Simulation summary

[MACE-MPA-0 (machine-learned potential)] HfIr2Cu [P4/mmm, no. 123] (remark: without LO-TO splitting): highest Γ-point phonon frequency = 206 cm^-1
[DFT-r2SCAN] Zr2HfC2N [P-3m1]: phonon-limited basal-plane resistivity at room temperature = 10.20 μΩ-cm, phonon-limited resistivity along the c axis at room temperature = 15.91 μΩ-cm, e-ph coupling constant = 0.309, electronic mean free path ℓ at room temperature = 14.43 nm
[PET-OMat-S (machine-learned potential)] NaLiAu2Pb2Te4 [P2, no. 3]: mean atomic volume = 31.6 Å³ per atom
[DFT-r2SCAN] Mo4Pt3Ir [Cmm2, no. 35]: mean atomic volume = 15.0 Å³ per atom